Computed values

transition-state theory with Eckart tunneling on ωB97M-V//ωB97X-D3(BJ) run on Rh(hfac)(CO) + CH4 → RhH(hfac)(CH3)(CO) (gas phase, oxidative addition), hfac: hexafluoroacetylacetonate (remark: this method missed its lab check on rates; overstated, as the saddle lies below the reactants; may be far slower at low pressure) finished: log10 of the ratio of reaction rate to collision rate at 100 °C in the high-pressure limit = -1.2, log10 of the ratio of reaction rate to collision rate at 200 °C in the high-pressure limit = -1.7, log10 of the ratio of reaction rate to collision rate at 300 °C in the high-pressure limit = -2.1, log10 of the ratio of reaction rate to collision rate at 400 °C in the high-pressure limit = -2.3
transition-state theory with Eckart tunneling on ωB97M-V//ωB97X-D3(BJ) run on gas-phase ligand exchange (hfac)Rh(CO)2 + HI → RhI(CO)2 + hfacH, Hhfac: hexafluoroacetylacetone (enol), hfac: hexafluoroacetylacetonate (remark: this method missed its lab check on rates) finished: log10 of the ratio of reaction rate to collision rate at 100 °C in the high-pressure limit = -12.0, log10 of the ratio of reaction rate to collision rate at 200 °C in the high-pressure limit = -10.1, log10 of the ratio of reaction rate to collision rate at 300 °C in the high-pressure limit = -8.9, log10 of the ratio of reaction rate to collision rate at 400 °C in the high-pressure limit = -8.0
transition-state theory with Eckart tunneling on ωB97M-V//ωB97X-D3(BJ) run on gas-phase reaction Ru(cyclo[CHCHCHCHN])(EtCp) + Si(OH)3(Si(OH)3) → Ru(Si(OH)3)(EtCp) + Si(OH)3(cyclo[NCHCHCHCH]), second reactant: a molecular model of an oxygen vacancy, which is an Si-Si bond; surface modeled: silica (remark: not checked against measurements; in ωB97M-V at 300 °C it's limited by the products' separation, so only an upper bound; the new group bends back onto the metal, which a surface may not allow; another of the model's groups binds in the highest saddle, which may lie too low) finished: log10 of the ratio of reaction rate to collision rate at 100 °C in the high-pressure limit = -18.1, log10 of the ratio of reaction rate to collision rate at 200 °C in the high-pressure limit = -14.2, log10 of the ratio of reaction rate to collision rate at 300 °C in the high-pressure limit = -11.6, log10 of the ratio of reaction rate to collision rate at 400 °C in the high-pressure limit = -10.4
transition-state theory with Eckart tunneling on ωB97M-V//ωB97X-D3(BJ) run on gas-phase silylation reaction CuI + SiHCl3 → Cu(SiCl3) + HI (remark: not checked against measurements) finished: log10 of the ratio of reaction rate to collision rate at 100 °C in the high-pressure limit = -16.1, log10 of the ratio of reaction rate to collision rate at 200 °C in the high-pressure limit = -13.5, log10 of the ratio of reaction rate to collision rate at 300 °C in the high-pressure limit = -11.8, log10 of the ratio of reaction rate to collision rate at 400 °C in the high-pressure limit = -10.6
transition-state theory with Eckart tunneling on ωB97M-V//ωB97X-D3(BJ) run on the gas-phase protolysis HfF3I + HI → HfF2I2 + HF (remark: this method missed its lab check on rates) finished: log10 of the ratio of reaction rate to collision rate at 100 °C in the high-pressure limit = -9.0, log10 of the ratio of reaction rate to collision rate at 200 °C in the high-pressure limit = -7.9, log10 of the ratio of reaction rate to collision rate at 300 °C in the high-pressure limit = -7.1, log10 of the ratio of reaction rate to collision rate at 400 °C in the high-pressure limit = -6.6
transition-state theory with Eckart tunneling on ωB97M-V//ωB97X-D3(BJ) run on protolytic elimination of CH4 from SiH3CH3 + H2 to form SiH4 in the gas phase (remark: this method missed its lab check on rates) finished: log10 of the ratio of reaction rate to collision rate at 100 °C in the high-pressure limit = -44.7, log10 of the ratio of reaction rate to collision rate at 200 °C in the high-pressure limit = -36.4, log10 of the ratio of reaction rate to collision rate at 300 °C in the high-pressure limit = -30.7, log10 of the ratio of reaction rate to collision rate at 400 °C in the high-pressure limit = -26.6
transition-state theory with Eckart tunneling on ωB97M-V//ωB97X-D3(BJ) run on the gas-phase protolysis WBr5 + HN(CH3)2 → W(N(CH3)2)Br4 + HBr (remark: this method missed its lab check on rates; strong spin-orbit coupling is left out) finished: log10 of the ratio of reaction rate to collision rate at 100 °C in the high-pressure limit = -9.0, log10 of the ratio of reaction rate to collision rate at 200 °C in the high-pressure limit = -8.4, log10 of the ratio of reaction rate to collision rate at 300 °C in the high-pressure limit = -7.9, log10 of the ratio of reaction rate to collision rate at 400 °C in the high-pressure limit = -7.5
transition-state theory with Eckart tunneling on ωB97M-V//ωB97X-D3(BJ) run on protolytic elimination of H2 from GeH4 + H2O2 to form GeH3OOH in the gas phase (remark: this method missed its lab check on rates) finished: log10 of the ratio of reaction rate to collision rate at 100 °C in the high-pressure limit = -27.7, log10 of the ratio of reaction rate to collision rate at 200 °C in the high-pressure limit = -22.7, log10 of the ratio of reaction rate to collision rate at 300 °C in the high-pressure limit = -19.3, log10 of the ratio of reaction rate to collision rate at 400 °C in the high-pressure limit = -16.9
transition-state theory with Eckart tunneling on ωB97M-V//ωB97X-D3(BJ) run on formation of Zn(C2H4)(C2H5) and CH4 from Zn(C2H5)2 and CH3 via gas-phase abstraction finished: log10 of the ratio of reaction rate to collision rate at 100 °C in the high-pressure limit = -8.9, log10 of the ratio of reaction rate to collision rate at 200 °C in the high-pressure limit = -7.9, log10 of the ratio of reaction rate to collision rate at 300 °C in the high-pressure limit = -7.3, log10 of the ratio of reaction rate to collision rate at 400 °C in the high-pressure limit = -6.7
transition-state theory with Eckart tunneling on ωB97M-V//ωB97X-D3(BJ) run on gas-phase abstraction Ti(CH3CH(CH3)O)4 + CH3 → Ti(CH3CH(CH2)O)(CH3CH(CH3)O)3 + CH4 (remark: not checked against measurements) finished: log10 of the ratio of reaction rate to collision rate at 100 °C in the high-pressure limit = -10.8, log10 of the ratio of reaction rate to collision rate at 200 °C in the high-pressure limit = -9.7, log10 of the ratio of reaction rate to collision rate at 300 °C in the high-pressure limit = -8.9, log10 of the ratio of reaction rate to collision rate at 400 °C in the high-pressure limit = -8.2
transition-state theory with Eckart tunneling on ωB97M-V//ωB97X-D3(BJ) run on gas-phase silylation reaction GeH4 + SiH2Cl2 → GeH3SiHCl2 + H2 (remark: not checked against measurements) finished: log10 of the ratio of reaction rate to collision rate at 100 °C in the high-pressure limit = -40.5, log10 of the ratio of reaction rate to collision rate at 200 °C in the high-pressure limit = -32.8, log10 of the ratio of reaction rate to collision rate at 300 °C in the high-pressure limit = -27.7, log10 of the ratio of reaction rate to collision rate at 400 °C in the high-pressure limit = -24.0
transition-state theory with Eckart tunneling on ωB97M-V//ωB97X-D3(BJ) run on gas-phase protolysis PtH2(MeCp)(CH3) + H2 → PtH3(MeCp) + CH4 (remark: this method missed its lab check on rates; part of the path wasn't followed, so the barrier may be higher) finished: log10 of the ratio of reaction rate to collision rate at 100 °C in the high-pressure limit = -29.9, log10 of the ratio of reaction rate to collision rate at 200 °C in the high-pressure limit = -24.3, log10 of the ratio of reaction rate to collision rate at 300 °C in the high-pressure limit = -20.6, log10 of the ratio of reaction rate to collision rate at 400 °C in the high-pressure limit = -17.9
transition-state theory with Eckart tunneling on ωB97M-V//ωB97X-D3(BJ) run on vapor-phase conversion of MoO2F2 and SiH2I2 into MoO2FI and SiH2FI by exchange of ligands (remark: not checked against measurements) finished: log10 of the ratio of reaction rate to collision rate at 100 °C in the high-pressure limit = -11.5, log10 of the ratio of reaction rate to collision rate at 200 °C in the high-pressure limit = -10.3, log10 of the ratio of reaction rate to collision rate at 300 °C in the high-pressure limit = -9.5, log10 of the ratio of reaction rate to collision rate at 400 °C in the high-pressure limit = -8.9